First-principles data

At the PBEsol level, polar orthorhombic (Pca21) Hf0.5Zr0.5O2 with Ge on 6.25% of the cation sites (Hf15Zr15Ge2O64 SQS supercell, one configuration, matched to the polar phase's (001) plane at -2% biaxial strain, own lowest-energy orientation) (remark: not checked against measurements) shows a calculated band gap (counting any defect levels) of 3.68 eV.

At the LDA level, AlN, layered hexagonal, buckling suppressed by constraint, cation-site dopants Ca (8.33%) and Hf (8.33%) (fully relaxed, single Al40Ca4Hf4N48 SQS) (remark: the same calculation in HSE06 missed its lab check) shows a calculated band gap (counting any defect levels) of 2.00 eV.

According to HSE06 on r2SCAN+rVV10 geometries, Mg-doped layered hexagonal ZnO (33.3% of cation sites, layers held flat) (Zn32Mg16O48 SQS supercell, one configuration, coherent with wurtzite (0001) at 0% biaxial strain) (remark: this method missed its lab check) has a calculated band gap (counting any defect levels) of 3.76 eV.

At the DD-PBE0 on r2SCAN+rVV10 geometries level, BaZrO3 with the perovskite structure ((001)-oriented film under -3% biaxial strain, space group I4/mcm) (remark: not checked against measurements) shows a calculated band gap of 5.19 eV.

According to r²SCAN, monoclinic ZrO2, space group P21/c, doped with lanthanum (6.25% of cation sites) and containing 1.56% compensating oxygen vacancies (Zr30La2O63 SQS supercell, one configuration, matched to the polar phase's (001) plane at -1% biaxial strain, own lowest-energy orientation) (remark: not checked against measurements) has a calculated band gap (counting any defect levels) of 4.03 eV.

At the HSE06 on r2SCAN+rVV10 geometries level, tetragonal P42/nmc HfO2 (in-plane lattice fixed to the polar phase's (111) plane at +1% biaxial strain, most stable orientation of this phase) (remark: not checked against measurements) shows a calculated band gap of 6.37 eV.

At the DD-PBE0 on r2SCAN+rVV10 geometries level, rutile TiO2 ((101) film at +2% biaxial strain, space group P1) (remark: not checked against measurements; its symmetry isn't settled) shows a calculated band gap of 3.10 eV.

According to HSE06 on r2SCAN+rVV10 geometries, wurtzite GaN with Sc on 41.7% of the cation sites ((0001) film at 0% biaxial strain, one quasi-random Ga28Sc20N48 cell, lowest unconstrained path found for polarization reversal in 48 formula units) has a calculated band gap (at the transition state) of 3.50 eV.

At the HSE06 on r2SCAN+rVV10 geometries level, polar orthorhombic (space group No. 29) Hf0.5Zr0.5O2 co-substituted with Gd (6.25% of cation sites) and Sc (6.25% of cation sites) plus compensating O-site vacancies (3.12% of O sites) (zero stress, single Hf14Zr14Gd2Sc2O62 SQS, lowest-energy unconstrained switching path found, 32 f.u. reversed) (remark: the polar phase is strongly distorted; 4f levels left out) shows a calculated band gap (at the transition state) of 5.35 eV.

According to PBEsol, monoclinic (P21/c) HfO2 with Mn on 3.12% of the cation sites and compensating vacancies on 1.56% of the O sites (stress-free, one quasi-random Hf31MnO63 cell) (remark: not checked against measurements) has a calculated band gap (counting any defect levels) of 1.55 eV.

At the HSE06 on r2SCAN+rVV10 geometries level, monoclinic HfO2, space group P21/c, doped with magnesium (3.12% of cation sites) and containing 1.56% compensating oxygen vacancies (fully relaxed, single Hf31MgO63 SQS) (remark: not checked against measurements) shows a calculated band gap (counting any defect levels) of 5.60 eV.

At the LDA level, lutetium-doped HfO2 in the polar Pca2_1 phase, Lu on 12.5% of cation sites with compensating V_O on 3.12% of O sites (fully relaxed, single Hf28Lu4O62 SQS) (remark: not checked against measurements) shows a calculated band gap (counting any defect levels) of 3.80 eV.

At the DD-PBE0 on r2SCAN+rVV10 geometries level, SrHfO3 with the perovskite structure ((001)-oriented film under -2% biaxial strain, space group P21/m) (remark: not checked against measurements) shows a calculated band gap of 6.41 eV.

According to DD-PBE0 on r2SCAN+rVV10 geometries, a (111) superlattice of perovskite SrTiO3 and LaScO3 (2 and 2 cation planes in turn, stress-free, space group P1) (remark: not checked against measurements) has a calculated band gap of 4.62 eV.

At the r²SCAN level, t-ZrO2:Mn (P42/nmc) with 6.25% Mn on the cation sublattice and 3.12% charge-compensating V_O on the O sublattice (fully relaxed, single Zr30Mn2O62 SQS) (remark: not checked against measurements) shows a calculated band gap (counting any defect levels) of 2.47 eV.

At the PBEsol level, monoclinic (P21/c) HfO2 with La on 12.5% of the cation sites, Ti on 6.25% of the cation sites and compensating vacancies on 3.12% of the O sites (stress-free, one quasi-random Hf26La4Ti2O62 cell) (remark: not checked against measurements) shows a calculated band gap (counting any defect levels) of 2.90 eV.

According to r²SCAN, w-Al0.67Sc0.33N:(Ca,O) with Ca substituting 4.17% of cations and O substituting 4.17% of anions (fully relaxed, single Al30Sc16Ca2N46O2 SQS) (remark: the same calculation in HSE06 missed its lab check) has a calculated band gap (counting any defect levels) of 3.21 eV.

At the HSE06 on r2SCAN+rVV10 geometries level, monoclinic Hf0.5Zr0.5O2, space group P21/c, doped with nickel (6.25% of cation sites) and containing 3.12% compensating oxygen vacancies (fully relaxed, single Hf15Zr15Ni2O62 SQS) (remark: not checked against measurements) shows a calculated band gap (counting any defect levels) of 4.42 eV.

According to PBEsol, monoclinic (P21/c) ZrO2 with Ce on 12.5% of the cation sites, with the dopants filling adjacent cation planes in turn, normal to the polar phase's b axis (stress-free, Zr28Ce4O64 cell) (remark: not checked against measurements) has a calculated band gap (counting any defect levels) of 2.16 eV.

At the HSE06 on r2SCAN+rVV10 geometries level, polar orthorhombic (Pca21) Hf0.5Zr0.5O2 with La on 3.12% of the cation sites and Ta on 3.12% of the cation sites (stress-free, one quasi-random Hf15Zr15LaTaO64 cell) (remark: not checked against measurements) shows a calculated band gap (counting any defect levels) of 5.31 eV.

According to HSE06 on r2SCAN+rVV10 geometries, polar orthorhombic (Pca21) ZrO2 with Ti on 18.8% of the cation sites (fully relaxed, single Zr26Ti6O64 SQS) (remark: not checked against measurements) has a calculated band gap (counting any defect levels) of 4.43 eV.

At the HSE06 on r2SCAN+rVV10 geometries level, Pca2_1 HfO2:Y with 6.25% Y on the cation sublattice and 1.56% compensating plus 1.56% uncompensated V_O on the O sublattice (fully relaxed, single Hf30Y2O62 SQS) (remark: not checked against measurements) shows a calculated band gap (counting any defect levels) of 2.23 eV.

At the HSE06 on r2SCAN+rVV10 geometries level, rock salt GaN with Lu on 8.33% of the cation sites (stress-free, one quasi-random Ga44Lu4N48 cell) (remark: this method missed its lab check) shows a calculated band gap (counting any defect levels) of 1.86 eV.

At the HSE06 on r2SCAN+rVV10 geometries level, strontium-doped ZrO2 in the polar Pca2_1 phase, Sr on 3.12% of cation sites with compensating V_O on 1.56% of O sites ((001) layer under equibiaxial strain of +1%, one Zr31SrO63 special quasi-random cell, domain-wall-free polarization reversal through the tetragonal phase) (remark: the tetragonal structure is distorted) shows a calculated band gap (at the transition state) of 5.37 eV.